Simulation summary

formula  symmetry  theory  remark  heat of formation [eV atom⁻¹]
VW2  I4/mmm, #139  TM  doubtful: it includes the strain energy of another functional's geometry  -0.10